Simulation summary

F on O's site in amorphous In-Zn oxide (In:Zn = 1:2), at an O site originally bonded to In at 2.11 Å, In at 2.13 Å, In at 2.26 Å, In at 2.32 Å / HISS (remark: a learned potential made the glass; not checked against measurements; one site in one model; the ion has left its site, so it's more like an interstitial near a neutral vacancy; includes a lasting rearrangement of the glass) / (+1/−1) charge transition level below the CBM: -0.35 eV
N_O in low-density a-InGaZnO4 (4.75 g/cm³), O site originally coordinated by three Zn at 1.95, 2.00 and 2.05 Å and one In at 2.06 Å / DD-PBE0 (remark: a learned potential made the glass; not checked against measurements, and a related check on crystals missed; a single hole may be bound too weakly; one site in one model) / (+1/0) charge transition level below the CBM: 1.41 eV / (0/−1) charge transition level below the CBM: 1.46 eV / (+1/0) charge transition level above the VBM: 2.73 eV / (0/−1) charge transition level above the VBM: 2.68 eV